Cu3TlS2 (P-3m1), element: Tl by r2SCAN, harmonic -> RMS displacement of Tl along one axis at 298 K (r2SCAN) 0.194 angstrom